First-principles data

compound	system	functional	result
the gas-phase oxidative addition Pt(CH3)2 + SiHCl3 → PtH(SiCl3)(CH3)2	-	ωB97X-D3(BJ)	TS entropy at 298 K and 1 bar relative to separated reactants (singlet pathway, step 2 of 2) -175.5 J/(mol K); ZPE correction to the TS enthalpy relative to the isolated reactants (singlet surface, step 2 of 2) 4.0 kJ/mol
metathesis reaction Rh(CH₂CHCH₂)(CO)₂ + SiCl(CH₃)₃ → RhCl(CO)₂ + Si(CH₂CHCH₂)(CH₃)₃ in the gas phase	-	ωB97X-D3(BJ)	TS entropy at 298 K and 1 bar relative to separated reactants (singlet pathway, step 1 of 2) -188.5 J/(mol K); ZPE correction to the TS enthalpy relative to the isolated reactants (singlet surface, step 1 of 2) 4.5 kJ/mol
the gas-phase ligand exchange WO2Cl2 + In(CH3)3 → WO2(CH3)Cl + In(CH3)2Cl	-	ωB97X-D3(BJ)	ΔS‡ at 298 K and 1 bar, singlet, vs. separated reactants -188.2 J/(mol K); zero-point part of the transition-state enthalpy, singlet route, relative to infinitely separated reactants 4.9 kJ/mol
metathesis reaction Ni(CH₃)Cl + Al(CH₃)₃ → Ni(CH₃)₂ + Al(CH₃)₂Cl in the gas phase	-	ωB97X-D3(BJ)	TS entropy for step 2 of 2 at 298 K and 1 bar relative to the separated reactants, triplet path -169.2 J/(mol K); zero-point part of the transition-state enthalpy, triplet route, step 2 of 2, relative to infinitely separated reactants 6.7 kJ/mol
gas-phase ligand exchange TiCpCl3 + Al(CH3)3 → Ti(CH3)Cl3 + Al(CH3)2Cp	-	ωB97X-D3(BJ)	TS entropy at 298 K and 1 bar relative to separated reactants (singlet pathway, step 2 of 2) -182.1 J/(mol K); ZPE correction to the TS enthalpy relative to the isolated reactants (singlet surface, step 2 of 2) -1.6 kJ/mol
the gas-phase ligand exchange Rh(hfac)(CO)2 + BH3 → RhH(CO)2 + BH2OC(CF3)(CHC(CF3)(O))	hfac: hexafluoroacetylacetonate	ωB97X-D3(BJ)	TS entropy at 298 K and 1 bar relative to separated reactants (singlet pathway, step 2 of 2) -151.1 J/(mol K); ZPE correction to the TS enthalpy relative to the isolated reactants (singlet surface, step 2 of 2) 9.8 kJ/mol
the gas-phase oxidative addition RuCl2(CO)2 + HI → RuHCl2I(CO)2	-	ωB97X-D3(BJ)	TS entropy at 298 K and 1 bar relative to separated reactants (singlet pathway, step 1 of 2) -133.9 J/(mol K); ZPE correction to the TS enthalpy relative to the isolated reactants (singlet surface, step 1 of 2) 0.1 kJ/mol
MoO₂Cl₂ + GeH₃ → MoO₂Cl + GeH₃Cl (abstraction, gas phase)	-	ωB97X-D3(BJ)	transition-state entropy at 298 K and 1 bar (relative to the separated reactants, doublet path) -154.1 J/(mol K); zero-point contribution to the transition-state enthalpy (relative to the separated reactants, doublet path) 7.8 kJ/mol
gas-phase oxygen transfer Cu(acac) + N2O → CuO(acac) + N2	acac: acetylacetonate	ωB97X-D3(BJ)	TS entropy for step 2 of 2 at 298 K and 1 bar relative to the separated reactants, triplet path -128.2 J/(mol K); zero-point part of the transition-state enthalpy, triplet route, step 2 of 2, relative to infinitely separated reactants -7.5 kJ/mol
gas-phase ligand exchange MoCp2Cl2 + SiH3N(CH3)2 → Mo(N(CH3)2)Cp2Cl + SiH3Cl	-	ωB97X-D3(BJ)	TS entropy at 298 K and 1 bar relative to separated reactants (singlet pathway, step 1 of 2) -215.1 J/(mol K); ZPE correction to the TS enthalpy relative to the isolated reactants (singlet surface, step 1 of 2) 6.5 kJ/mol
gas-phase ligand-exchange reaction Ir(hfac)(CO)₂ + AlCl₃ → IrCl(CO)₂ + Al(hfac)Cl₂	hfac: hexafluoroacetylacetonate	ωB97X-D3(BJ)	TS entropy at 298 K and 1 bar relative to separated reactants (singlet pathway, step 2 of 2) -191.6 J/(mol K); ZPE correction to the TS enthalpy relative to the isolated reactants (singlet surface, step 2 of 2) 2.2 kJ/mol